Calculated properties

- the reaction MoH(NH2)Cp2* + H* → Mo(NH2)Cp2* + H2* on Mo/N-terminated β-Mo2N(001): harmonic transition-state theory on RPBE//rev-vdW-DF2 (remark: further bonds break past the saddle) log10 of the forward rate constant in site⁻¹ s⁻¹ at 200 °C and unit coverages 0.3, log10 of the forward rate constant in site⁻¹ s⁻¹ at 300 °C and unit coverages 2.7, log10 of the forward rate constant in site⁻¹ s⁻¹ at 400 °C and unit coverages 4.4, log₁₀(k_−1/s⁻¹), reverse step, per site with θ = 1 for each reacting adsorbate, T = 300 °C 6.9
- reaction Ir(EtCp)(cod)* → Ir(cyclo[C(CHCH3)CHCHCHCH])(cod)* + H* on Ir(111) precovered with 7.4 O per nm², 1.61 nm² cell, cod: 1,5-cyclooctadiene: harmonic transition-state theory on RPBE//rev-vdW-DF2 (remark: includes a transfer of charge that depends on the cell, and is probably overstated; may be too fast, as any rise to the separated fragments isn't counted; the reactant is unbound in this method, so this means little) log₁₀ of the forward rate constant k<sub>f</sub> (s⁻¹) at 200 °C -0.7, log₁₀ of the forward rate constant k<sub>f</sub> (s⁻¹) at 300 °C 1.7, log₁₀ of the forward rate constant k<sub>f</sub> (s⁻¹) at 400 °C 3.3
- dissociation of adsorbed SiH<sub>2</sub>N(CH<sub>3</sub>)<sub>2</sub> into SiHN(CH<sub>3</sub>)<sub>2</sub>* and H* on Si-terminated C54 TiSi<sub>2</sub>(111): harmonic transition-state theory on optB88-vdW//rev-vdW-DF2 (remark: the same calculation in rev-vdW-DF2 missed its lab check on barriers) log₁₀ of the forward rate constant k<sub>f</sub> (s⁻¹) at 200 °C 5.4, log₁₀ of the forward rate constant k<sub>f</sub> (s⁻¹) at 300 °C 6.8, log₁₀ of the forward rate constant k<sub>f</sub> (s⁻¹) at 400 °C 7.7, log₁₀(k_−1/s⁻¹), reverse step, per site with θ = 1 for each reacting adsorbate, T = 300 °C 7.2
- splitting of CH<sub>3</sub>NCH<sub>2</sub>* into CH<sub>3</sub>N* and CH<sub>2</sub>* on the CoSi<sub>2</sub>(111) surface with silicon as the outermost layer: harmonic transition-state theory on rev-vdW-DF2 (remark: this method missed its lab check on barriers) log₁₀ of the forward rate constant k<sub>f</sub> (s⁻¹) at 200 °C 3.3, log₁₀ of the forward rate constant k<sub>f</sub> (s⁻¹) at 300 °C 5.1, log₁₀ of the forward rate constant k<sub>f</sub> (s⁻¹) at 400 °C 6.3, log₁₀(k_−1/s⁻¹), reverse step, per site with θ = 1 for each reacting adsorbate, T = 300 °C 5.4, log10 of the reactive sticking probability at 300 °C -0.8
- SiF<sub>3</sub>I* → SiF<sub>3</sub>* + I* on the Si-terminated (10-11) surface of hexagonal MoSi<sub>2</sub>: harmonic transition-state theory on RPBE//rev-vdW-DF2 (remark: the reactant is unbound in this method, so this means little) log₁₀ of the forward rate constant k<sub>f</sub> (s⁻¹) at 200 °C 6.1, log₁₀ of the forward rate constant k<sub>f</sub> (s⁻¹) at 300 °C 7.1, log₁₀ of the forward rate constant k<sub>f</sub> (s⁻¹) at 400 °C 7.9
- reaction CH* → C* + H* on Ru/Si-terminated CsCl-type RuSi(110): harmonic transition-state theory on optB88-vdW//rev-vdW-DF2 (remark: the same calculation in rev-vdW-DF2 missed its lab check on barriers; the surface itself rearranges) log₁₀ of the forward rate constant k<sub>f</sub> (s⁻¹) at 200 °C 3.9, log₁₀ of the forward rate constant k<sub>f</sub> (s⁻¹) at 300 °C 5.5, log₁₀ of the forward rate constant k<sub>f</sub> (s⁻¹) at 400 °C 6.7, log₁₀(k_−1/s⁻¹), reverse step, per site with θ = 1 for each reacting adsorbate, T = 300 °C 8.2
- CN* → C* + N* on the Si-terminated (111) surface of NiSi<sub>2</sub>: harmonic transition-state theory on RPBE//rev-vdW-DF2 (remark: the surface itself rearranges; a much lower path may exist) log₁₀ of the forward rate constant k<sub>f</sub> (s⁻¹) at 200 °C -22.2, log₁₀ of the forward rate constant k<sub>f</sub> (s⁻¹) at 300 °C -16.4, log₁₀ of the forward rate constant k<sub>f</sub> (s⁻¹) at 400 °C -12.3
- SiI(CH<sub>3</sub>)<sub>3</sub>* → SiI(CH<sub>3</sub>)<sub>2</sub>* + CH<sub>3</sub>* on Cu(111): harmonic transition-state theory on RPBE//rev-vdW-DF2 (remark: only an estimate, as no saddle converged; the reactant is unbound in this method, so this means little) log₁₀ of the forward rate constant k<sub>f</sub> (s⁻¹) at 200 °C -4.3, log₁₀ of the forward rate constant k<sub>f</sub> (s⁻¹) at 300 °C -1.6, log₁₀ of the forward rate constant k<sub>f</sub> (s⁻¹) at 400 °C 0.4
- elementary step C<sub>2</sub>H<sub>4</sub>* → CH<sub>2</sub>CH* + H* on CH-covered Ru(0001) with 9.8 preadsorbed CH per nm², cell cross-section 1.02 nm^2: harmonic transition-state theory on r²SCAN+rVV10//rev-vdW-DF2 (remark: the same calculation in rev-vdW-DF2 missed its lab check on clean surfaces' barriers) log₁₀ of the forward rate constant k<sub>f</sub> (s⁻¹) at 200 °C 8.3, log₁₀ of the forward rate constant k<sub>f</sub> (s⁻¹) at 300 °C 9.1, log₁₀ of the forward rate constant k<sub>f</sub> (s⁻¹) at 400 °C 9.7, log₁₀(k_−1/s⁻¹), reverse step, per site with θ = 1 for each reacting adsorbate, T = 300 °C 5.7
- MoF<sub>5</sub>* + AlH<sub>2</sub>* → MoF<sub>4</sub>* + AlH<sub>2</sub>F* on Mo(110): harmonic transition-state theory on rev-vdW-DF2 (remark: this method missed its lab check on barriers) log10 of the forward rate constant in site⁻¹ s⁻¹ at 200 °C and unit coverages 7.7, log10 of the forward rate constant in site⁻¹ s⁻¹ at 300 °C and unit coverages 8.3, log10 of the forward rate constant in site⁻¹ s⁻¹ at 400 °C and unit coverages 8.8, log₁₀(k_−1/s⁻¹), reverse step, per site with θ = 1 for each reacting adsorbate, T = 300 °C -4.0
- surface reaction AlH<sub>3</sub>F(ads) + TiF<sub>3</sub>(ads) → TiHF<sub>3</sub>(ads) + AlH<sub>2</sub>F(ads) on Al-terminated Al<sub>3</sub>Ti(110): harmonic transition-state theory on RPBE//rev-vdW-DF2 log10 of the forward rate constant in site⁻¹ s⁻¹ at 200 °C and unit coverages 10.2, log10 of the forward rate constant in site⁻¹ s⁻¹ at 300 °C and unit coverages 10.6, log10 of the forward rate constant in site⁻¹ s⁻¹ at 400 °C and unit coverages 10.9, log₁₀(k_−1/s⁻¹), reverse step, per site with θ = 1 for each reacting adsorbate, T = 300 °C 5.4
- AlH* + * → Al* + H* on Co(0001), with * a surface site: harmonic transition-state theory on optB88-vdW//rev-vdW-DF2 (remark: the same calculation in rev-vdW-DF2 missed its lab check on barriers; the saddle is mainly another motion than the bond's breaking) log₁₀ of the forward rate constant k<sub>f</sub> (s⁻¹) at 200 °C 5.9, log₁₀ of the forward rate constant k<sub>f</sub> (s⁻¹) at 300 °C 7.1, log₁₀ of the forward rate constant k<sub>f</sub> (s⁻¹) at 400 °C 7.9, log₁₀(k_−1/s⁻¹), reverse step, per site with θ = 1 for each reacting adsorbate, T = 300 °C 7.1
- splitting of Ta(CH<sub>3</sub>O)<sub>2</sub>* into Ta(CH<sub>3</sub>O)* and CH<sub>3</sub>O* on the Al<sub>3</sub>Ta(110) surface with aluminum as the outermost layer: harmonic transition-state theory on RPBE//rev-vdW-DF2 (remark: the saddle has no imaginary mode on a rigid slab; an earlier saddle may be higher) log₁₀ of the forward rate constant k<sub>f</sub> (s⁻¹) at 200 °C 4.4, log₁₀ of the forward rate constant k<sub>f</sub> (s⁻¹) at 300 °C 5.8, log₁₀ of the forward rate constant k<sub>f</sub> (s⁻¹) at 400 °C 6.8, log₁₀(k_−1/s⁻¹), reverse step, per site with θ = 1 for each reacting adsorbate, T = 300 °C 5.3
- dissociation of adsorbed SiH<sub>3</sub>Cl into SiH<sub>2</sub>Cl* and H* on Si-terminated Mo<sub>5</sub>Si<sub>3</sub>(110): harmonic transition-state theory on r²SCAN+rVV10//rev-vdW-DF2 (remark: the same calculation in rev-vdW-DF2 missed its lab check on barriers; the barrier may be too low, as DFT didn't follow the whole path; it probably has a faster way to split) log₁₀ of the forward rate constant k<sub>f</sub> (s⁻¹) at 200 °C 12.7, log₁₀ of the forward rate constant k<sub>f</sub> (s⁻¹) at 300 °C 12.7, log₁₀ of the forward rate constant k<sub>f</sub> (s⁻¹) at 400 °C 12.7, log₁₀(k_−1/s⁻¹), reverse step, per site with θ = 1 for each reacting adsorbate, T = 300 °C 6.4, log10 of the reactive sticking probability at 300 °C 0.0
- decomposition CH<sub>2</sub>CHCH* → CHCHCH* + H* over MnP-structured RhSi (011), Si termination, axes b < a < c: harmonic transition-state theory on RPBE//rev-vdW-DF2 log₁₀ of the forward rate constant k<sub>f</sub> (s⁻¹) at 200 °C 6.0, log₁₀ of the forward rate constant k<sub>f</sub> (s⁻¹) at 300 °C 7.2, log₁₀ of the forward rate constant k<sub>f</sub> (s⁻¹) at 400 °C 8.1, log₁₀(k_−1/s⁻¹), reverse step, per site with θ = 1 for each reacting adsorbate, T = 300 °C 8.3
- CH<sub>3</sub>CH<sub>2</sub>CH<sub>2</sub>(a) → CH<sub>3</sub>CHCH<sub>2</sub>(a) + H(a) on TiN(100)-N/Ti: harmonic transition-state theory on r²SCAN+rVV10//rev-vdW-DF2 (remark: the same calculation in rev-vdW-DF2 missed its lab check on barriers) log₁₀ of the forward rate constant k<sub>f</sub> (s⁻¹) at 200 °C 1.7, log₁₀ of the forward rate constant k<sub>f</sub> (s⁻¹) at 300 °C 3.7, log₁₀ of the forward rate constant k<sub>f</sub> (s⁻¹) at 400 °C 5.1, log₁₀(k_−1/s⁻¹), reverse step, per site with θ = 1 for each reacting adsorbate, T = 300 °C 8.8
- CH<sub>3</sub>CH* dissociation into CH<sub>3</sub>* + CH* on the silicon-terminated (210) surface of TiSi (b < c < a setting): harmonic transition-state theory on optB88-vdW//rev-vdW-DF2 (remark: the same calculation in rev-vdW-DF2 missed its lab check on barriers) log₁₀ of the forward rate constant k<sub>f</sub> (s⁻¹) at 200 °C -2.8, log₁₀ of the forward rate constant k<sub>f</sub> (s⁻¹) at 300 °C 0.2, log₁₀ of the forward rate constant k<sub>f</sub> (s⁻¹) at 400 °C 2.3, log₁₀(k_−1/s⁻¹), reverse step, per site with θ = 1 for each reacting adsorbate, T = 300 °C 4.0
- surface reaction Al(CH<sub>3</sub>)<sub>2</sub>Cl<sub>2</sub>* + Ti(CH<sub>3</sub>)Cl<sub>2</sub>* → Ti(CH<sub>3</sub>)<sub>2</sub>Cl<sub>2</sub>* + Al(CH<sub>3</sub>)Cl<sub>2</sub>* on the Al-terminated γ-TiAl(110) surface: harmonic transition-state theory on rev-vdW-DF2 (remark: this method missed its lab check on barriers; only an estimate, as no saddle converged) log10 of the forward rate constant in site⁻¹ s⁻¹ at 200 °C and unit coverages 3.2, log10 of the forward rate constant in site⁻¹ s⁻¹ at 300 °C and unit coverages 4.7, log10 of the forward rate constant in site⁻¹ s⁻¹ at 400 °C and unit coverages 5.7, log₁₀(k_−1/s⁻¹), reverse step, per site with θ = 1 for each reacting adsorbate, T = 300 °C 0.9
- the reaction CH* → C* + H* on N-terminated ε-TaN(10-11): harmonic transition-state theory on rev-vdW-DF2 (remark: this method missed its lab check on barriers) log₁₀ of the forward rate constant k<sub>f</sub> (s⁻¹) at 200 °C -5.9, log₁₀ of the forward rate constant k<sub>f</sub> (s⁻¹) at 300 °C -2.5, log₁₀ of the forward rate constant k<sub>f</sub> (s⁻¹) at 400 °C -0.2, log₁₀(k_−1/s⁻¹), reverse step, per site with θ = 1 for each reacting adsorbate, T = 300 °C 1.9
- dissociation of adsorbed CH<sub>3</sub>NCCH<sub>2</sub> into CH<sub>3</sub>NCCH* and H* on Al-terminated RuAl(100): harmonic transition-state theory on rev-vdW-DF2 (remark: this method missed its lab check on barriers) log₁₀ of the forward rate constant k<sub>f</sub> (s⁻¹) at 200 °C -0.8, log₁₀ of the forward rate constant k<sub>f</sub> (s⁻¹) at 300 °C 1.7, log₁₀ of the forward rate constant k<sub>f</sub> (s⁻¹) at 400 °C 3.5, log₁₀(k_−1/s⁻¹), reverse step, per site with θ = 1 for each reacting adsorbate, T = 300 °C 6.0, log10 of the reactive sticking probability at 300 °C 0.0
- elementary step cyclo[CCCH<sub>2</sub>CH<sub>2</sub>CHCHCH<sub>2</sub>CH]* → cyclo[CCCH<sub>2</sub>CHCHCHCH<sub>2</sub>CH]* + H* on the Rh(211) surface: harmonic transition-state theory on RPBE//rev-vdW-DF2 log₁₀ of the forward rate constant k<sub>f</sub> (s⁻¹) at 200 °C 6.3, log₁₀ of the forward rate constant k<sub>f</sub> (s⁻¹) at 300 °C 7.4, log₁₀ of the forward rate constant k<sub>f</sub> (s⁻¹) at 400 °C 8.3, log₁₀(k_−1/s⁻¹), reverse step, per site with θ = 1 for each reacting adsorbate, T = 300 °C 6.2
- CHNH* → CH* + NH* on Ni(111): harmonic transition-state theory on RPBE//rev-vdW-DF2 log₁₀ of the forward rate constant k<sub>f</sub> (s⁻¹) at 200 °C 3.6, log₁₀ of the forward rate constant k<sub>f</sub> (s⁻¹) at 300 °C 5.3, log₁₀ of the forward rate constant k<sub>f</sub> (s⁻¹) at 400 °C 6.4, log₁₀(k_−1/s⁻¹), reverse step, per site with θ = 1 for each reacting adsorbate, T = 300 °C 1.3
- SiH<sub>3</sub>CH<sub>2</sub>CHCH<sub>2</sub>(a) → SiH<sub>2</sub>CH<sub>2</sub>CHCH<sub>2</sub>(a) + H(a) on CoSi(100)-Co/Si: harmonic transition-state theory on r²SCAN+rVV10//rev-vdW-DF2 (remark: the same calculation in rev-vdW-DF2 missed its lab check on barriers; the barrier may be too low, as DFT didn't follow the whole path; it probably has a faster way to split; the slab's lower magnetic state isn't used) log₁₀ of the forward rate constant k<sub>f</sub> (s⁻¹) at 200 °C 11.2, log₁₀ of the forward rate constant k<sub>f</sub> (s⁻¹) at 300 °C 11.4, log₁₀ of the forward rate constant k<sub>f</sub> (s⁻¹) at 400 °C 11.6, log₁₀(k_−1/s⁻¹), reverse step, per site with θ = 1 for each reacting adsorbate, T = 300 °C 6.5, log10 of the reactive sticking probability at 300 °C 0.0
- CH<sub>3</sub>NCH* → CH<sub>2</sub>NCH* + H* step on the Si-terminated IrSi(011) slab (axes b < a < c): harmonic transition-state theory on r²SCAN+rVV10//rev-vdW-DF2 (remark: the same calculation in rev-vdW-DF2 missed its lab check on barriers) log₁₀ of the forward rate constant k<sub>f</sub> (s⁻¹) at 200 °C -1.8, log₁₀ of the forward rate constant k<sub>f</sub> (s⁻¹) at 300 °C 0.6, log₁₀ of the forward rate constant k<sub>f</sub> (s⁻¹) at 400 °C 2.3, log₁₀(k_−1/s⁻¹), reverse step, per site with θ = 1 for each reacting adsorbate, T = 300 °C 5.3